First-principles data

[r²SCAN+rVV10 with HSE06 band edges] Cmcm Pd3S(001) on Fd-3m La2Hf2O7(110) (remark: this method failed a lab check: a barrier's change between two metals on one substrate): ΦBn = 2.96 eV, ΦBp = 2.95 eV
[r²SCAN+rVV10 with HSE06 band edges] cubic Al(110)/tetragonal AgAlS₂(101) (remark: this method failed a lab check: a barrier's change between two metals on one substrate): ΦBn = 1.43 eV, ΦBp = 1.76 eV
[r²SCAN+rVV10 with HSE06 band edges] P-62m TaN(10-11) on Pnma Ba3GeO(010) (remark: this method failed a lab check: a barrier's change between two metals on one substrate): ΦBn = 0.65 eV, ΦBp = -0.07 eV
[r²SCAN with HSE06 band edges] AuSb2 on AlN(0001) (remark: this method failed its lab check): ΦBn = 2.10 eV, ΦBp = 3.51 eV